formula, space group, method, remark, calculated band gap [eV]
FeV2O4, I41/a, GW (G₀W₀@HSE06), -, 2.21
orthorhombic Sr2BeUS5, Cmc21, HSE06 hybrid DFT, -, 1.89
monoclinic ZnMnTa2O8, C2, HSE06 hybrid DFT, -, 3.09
rhombohedral Ba2UVO6, R-3m, HSE06 hybrid DFT, -, 2.29
monoclinic BaAgBr3, C2/m, HSE06 hybrid DFT, -, 4.07
monoclinic Ba2Cd(BO3)2, C2/m, HSE06 hybrid DFT, -, 5.04
tetragonal Dy2ReO5, I4/m, HSE06 hybrid DFT, 4f levels left out, 1.99
cubic Fr2NaYbAt6, Fm-3m, r2SCAN+rVV10, -, 0.00
tetragonal BeGa2S4, I-4, HSE06 hybrid DFT, -, 3.88
triclinic FeIn2SnO6, P1, HSE06 hybrid DFT, -, 0.72
monoclinic Na3RuCl7, Cm, HSE06 hybrid DFT, -, 1.75
MoN2F5, Immm, HSE06 hybrid DFT, -, 1.98
orthorhombic Sc2GeSe, Pmmn, HSE06 hybrid DFT, -, 0.00
FeTeCl7, P1, HSE06 hybrid DFT, -, 3.29
Ca3FeAlZr2SiO12, I-42d, HSE06 hybrid DFT, -, 4.46
hexagonal BaCuGe, P-6m2, r2SCAN meta-GGA, -, 0.00
LaMn3Sc4O12, Im-3, r2SCAN+U, -, 2.80
rhombohedral LaRhAs2, R-3m, HSE06 hybrid DFT, -, 0.00
hexagonal CsAl3(Se2O5)3(SeO3)2, P-62c, HSE06 hybrid DFT, -, 4.98
hexagonal NbIrAl, P-62m, r2SCAN meta-GGA, -, 0.00
rhombohedral UCoH6, R-3m, HSE06 hybrid DFT, -, 0.45
Cs2NbAt2Br4, I4/mmm, HSE06 hybrid DFT, -, 0.96
tetragonal SrAg2F8, I-4, HSE06 hybrid DFT, -, 3.82
rhombohedral Pt2In14Ga3O8F15, R-3, HSE06 hybrid DFT, -, 3.07
monoclinic C6H4Cl2CuN2, P21/c, HSE06 hybrid DFT, -, 3.00
HfTiN2, R-3m, HSE06 hybrid DFT, -, 0.00
monoclinic Cs2CeU2Se6, C2/m, HSE06 hybrid DFT, -, 0.58
monoclinic Li2HfO3, C2/c, HSE06 hybrid DFT, -, 6.02
monoclinic RbKAgP, P21/m, r2SCAN+rVV10, -, 1.44
monoclinic K2LiTl3I6, C2/m, r2SCAN+rVV10, -, 3.18
orthorhombic YV2Fe5Co5, Imm2, r2SCAN meta-GGA, -, 0.00
monoclinic Sr3Ce2ThN6, C2/m, HSE06 hybrid DFT, -, 2.03